Crystal, Symmetry, Functional, Electron effective mass m* [m0]
TlHgInBr6, P312, PBEsol, 0.51